DFT results

With HSE06, we obtain for the monoclinic Ag3PdF7 (110) surface (Cm) (F-terminated, with Ag, F and F beneath, from the bulk band edges) an ionization energy of 7.34 eV.
With r2SCAN+rVV10 with HSE06 band edges, we obtain for a Ba monovacancy in monoclinic Cs2Ba3Cu2Sb2S10 (C2/m) (Wyckoff position 2a at (0, 0, 0), chemical potentials most favourable to the defect) (remark: further charges may be stable) an E_form at the VBM (q = +2) of 1.59 eV, an E_form at the VBM (q = +1) of 1.72 eV, an E_form at the VBM (q = 0) of 1.71 eV and an E_form at the VBM (q = -2) of 2.68 eV.
Calculations on Ba on K's site in KNdS2 (R-3m) with r2SCAN+rVV10 with HSE06 band edges (remark: 4f levels left out) yield a (1+/0) donor level above the valence band of 3.07 eV and a (1+/0) donor level below the conduction band of 0.06 eV.
Calculations on interstitial Li in Ti(SeO3)2 (P21/c) with r2SCAN with HSE06 band edges (remark: further charges may be stable) yield a (1+/0) donor level above the valence band of 3.40 eV and a (1+/0) donor level below the conduction band of 0.62 eV.
Calculations on Si on Al's site in MgAl2TiO6 (R3) (site 3a at 0 0 0.21) with r2SCAN with HSE06 band edges yield an unpaired-spin count for q = +1 of 0.00 and an unpaired-spin count for q = 0 of 1.
Calculations on a native Na interstitial in hexagonal Na6MgS4 (P6_3mc) with DD-RSH-CAM yield a (1+/0) donor level above the valence band of 4.79 eV and a (1+/0) donor level below the conduction band of 0.07 eV.
With HSE06, we obtain for As on Si's site next to Ga on Si's site in alpha-quartz SiO2 (P3221) a (1+/0) donor level above the valence band of 0.49 eV, a (1+/0) donor level below the conduction band of 7.30 eV, a (0/2-) transition level above the valence band of 5.50 eV and a (0/2-) transition level below the conduction band of 2.28 eV.
Calculations on the τ-Co23B6 (111) surface (terminated by 3 Co, with 3 Co and 3 B beneath) with r2SCAN yield an outward shift δz of outer Co atoms with respect to mid-slab of -0.10 angstrom.
With r2SCAN, we obtain for the L21 Pd2TiIn (111) surface (Ti-terminated, with Pd beneath) a workfunction of 3.50 eV.
Calculations on the tetragonal HfVGe (001) surface (I4/mmm) (Hf-terminated, with Ge beneath) with r2SCAN yield a workfunction of 3.14 eV.
With r2SCAN, we obtain for a random substitutional alloy of Ni0.5Pt0.5Ge (Pnma) an atomic volume of 14.9 A^3/atom.
With r2SCAN with HSE06 band edges, we obtain for an interstitial H atom in monoclinic Ir3Si5 (P2_1/c) (at the defect's most favorable μ limit) an E_form at the VBM (q = +1) of 0.80 eV and an E_form at the VBM (q = -1) of 3.35 eV.
With r2SCAN with HSE06 band edges, we obtain for Pd on Ba's site in BaPdTeO6 (P312) (in equilibrium with the phases into which the crystal would decompose) (remark: further charges may be stable) a formation energy ΔE_f with the Fermi level at the center of the bandgap of 2.68 eV.
With r2SCAN+rVV10, we obtain for InSbSe (Pm) an atomic volume of 33.4 A^3/atom.
With r2SCAN+rVV10 with HSE06 band edges, we obtain for a La substitutional on Sr in tetragonal SrAu2S2 (I4_1/amd) (at the defect's most favorable μ limit) (remark: further charges may be stable) an E_form at the VBM (q = +1) of -0.18 eV, an E_form at the VBM (q = -1) of 4.28 eV and an E_form at the VBM (q = -2) of 6.80 eV.
Calculations on a neutral Ga vacancy in ZnGa4As4S (R3m) (site 3a at 0 0 0.4, Ga-rich) with r2SCAN yield a formation energy before geometry optimization of 3.83 eV.
With r2SCAN, we obtain for a random substitutional alloy of Ca3Ge0.905Sn0.095O (Pm-3m) an atomic volume of 21.0 A^3/atom.
With r2SCAN with HSE06 band edges, we obtain for a S-on-Al antisite in orthorhombic BaAl4S7 (Pmn2_1) (4b site (0.25, 0.18, 0.42), under growth conditions most favorable to the defect) (remark: further charges may be stable) a formation energy ΔE_f with the Fermi level at the center of the bandgap of 1.41 eV.
With HSE06, we obtain for the hexagonal Sr5V3O12F (0001) surface (P6_3/m) (terminated by half a plane of Sr, with 3 O beneath, from the bulk band edges) an ionization energy of 6.89 eV.
With r2SCAN with HSE06 band edges, we obtain for Cl on O's site in SrMoO4 (P21/c) (site 4e at 0.34 0.6 0.01, in the growth that favours it most) (remark: further charges may be stable) an E_form at the VBM (q = +1) of -2.01 eV and an E_form at the VBM (q = 0) of 1.94 eV.
Calculations on the tetragonal Cu2CdO4 (211) surface (I4_1/a) (O-terminated, with CdO beneath and, on the other side, Cu-terminated, with O beneath) with r2SCAN yield a mean surface excess energy per unit area of 1.35 J/m^2 and an isotropic part of the mean tensile surface stress of 1.6 N/m.
With r2SCAN, we obtain for a random alloy of ZnSn0.625Ge0.375P2 (I-42d) a mixing energy of 9.6 meV atom⁻¹, a regular-solution coefficient of the mixing energy of 0.164 eV per shared site, a crystallographic density D_x of 4.40 g/cm^3 and a relative volume of mixing ΔV_mix/V_Vegard of 0.1 %.
Calculations on the orthorhombic BaH2TeO2F4 (010) surface (Pmn2_1) (terminated by 2 O, with 2 H beneath) with r2SCAN yield a mean surface excess energy per unit area of 0.23 J/m^2, an energy of the lowest unoccupied surface state below the CBM of 0.50 eV and an isotropic part of the mean tensile surface stress of 0.1 N/m.
With r2SCAN, we obtain for a self-trapped hole polaron in triclinic NaPO3 (P-1) a trapping energy of 1.30 eV, an E_t − E_v of 2.92 eV, a distortion energy E_dist of 1.62 eV and a migration barrier of 0.56 eV.
With r2SCAN, we obtain for the (0001) surface of Ca4Ag3Sn (R-3m) (ending in half a plane of Ag over Ca, Ag, Ca and Sn) a workfunction of 2.79 eV.
With r2SCAN, we obtain for the hexagonal SrInAsO (10-10) surface (P6_3mc) (terminated by half a plane of In2O2, with SrAs beneath, from the bulk band edges) an ionization energy of 4.10 eV.
Calculations on the cubic Cu6GaO8 (100) surface (Fm-3m) (terminated by half a plane of Cu2Ga, with 2 O beneath) with r2SCAN yield a workfunction of 6.10 eV.
With HSE06, we obtain for a random alloy of In0.5Sc0.5TaO4 (P2/c) a computed band gap including spin-orbit coupling of 5.50 eV, a computed smallest direct gap of 5.76 eV and a computed band-gap bowing of 0.78 eV.
Calculations on O vacancy in Bi3InO6 (R-3) (site 18f at 0.06 0.2 0.39, in the growth that favours it most) with r2SCAN with HSE06 band edges (remark: further charges may be stable) yield a formation energy ΔE_f with the Fermi level at the center of the bandgap of 0.78 eV.
With r2SCAN on a learned potential's paths, we obtain for Ru_i diffusion in hexagonal WRu3 (P-6m2) (path: the easiest that leads in all three directions) an energy barrier for 3D migration of 3.80 eV.
Calculations on the monoclinic MgCoP4O12 (100) surface (C2/c) (terminated by O (out of PO), with half a plane of Co, O, P (out of PO) and O beneath) with r2SCAN+U yield an energy of filled surface states above the top of the valence band of 0.29 eV, an energy of the lowest unoccupied surface state below the CBM of 0.29 eV and a tensile surface stress τ averaged over in-plane directions of 0.6 N/m.
Calculations on a Sr monovacancy in orthorhombic SrThBr6 (Pmma) (at the defect's most favorable μ limit) with r2SCAN+rVV10 with HSE06 band edges yield an E_form at the VBM (q = 0) of 3.07 eV, an E_form at the VBM (q = -1) of 3.86 eV and an E_form at the VBM (q = -2) of 5.24 eV.